formula  case  method  remark  initial-state O 1s core-level shift (CLS) from the mean O binding energy in the defect-free film [eV]  O 1s binding energy shift without final-state effects, relative to the same atom in the absence of the defect [eV]
amorphous In-Ga-Zn-O (In:Ga:Zn = 1:4:1)  O atom (bonded to 1 In and 2 Ga; to 2 In and 2 Ga without the defect; 3.10 Å from the defect) at an O vacancy (charge 0; the missing O was bonded to 3 Ga; nearest metals Ga at 1.2 Å, Ga at 1.7 Å, Ga at 3.0 Å, Zn at 3.1 Å and Ga at 3.5 Å)  DFT (r2SCAN)  not checked against measurements; a learned potential made the glass; with the core hole its sign may differ  0.20  -0.07
amorphous Ga-Zn oxide (Ga:Zn = 2:1)  O atom (bonded to 1 Ga and 2 Zn; 2.57 Å from the defect) at an O vacancy holding two H (charge 0; as two H on metals; the missing O was bonded to 2 Ga and 1 Zn; nearest metals Ga at 1.7 Å, Zn at 1.8 Å, Ga at 2.1 Å, Ga at 3.0 Å and Ga at 3.3 Å)  DFT (r2SCAN)  not checked against measurements; a learned potential made the glass; with the core hole its sign may differ  -1.05  -0.41
amorphous In-Ga-Zn-O (In:Ga:Zn = 2:3:1)  O atom (bonded to 1 In, 1 Ga and 1 Zn; 2.64 Å from the defect) at interstitial H (charge +1; as a hydroxyl; nearest metals Ga at 2.3 Å, Zn at 2.5 Å, In at 2.6 Å, Ga at 3.0 Å and In at 3.2 Å)  DFT (r2SCAN)  not checked against measurements; a learned potential made the glass; without the cell's charged background, about 0.2 eV higher per unit of positive charge; with the core hole its sign may differ  0.20  0.09
amorphous InGaZnO4 of low density (4.75 g/cm³)  O atom (bonded to 2 In and 1 Zn; 3.56 Å from the defect) at an O vacancy (charge +2; the missing O was bonded to 2 In and 1 Ga; nearest metals Ga at 2.1 Å, In at 2.3 Å, In at 3.2 Å, In at 3.2 Å and Zn at 4.0 Å)  DFT (r2SCAN)  not checked against measurements; a learned potential made the glass; includes a lasting rearrangement of the glass; without the cell's charged background, about 0.2 eV higher per unit of positive charge; with the core hole its sign may differ  -0.22  0.04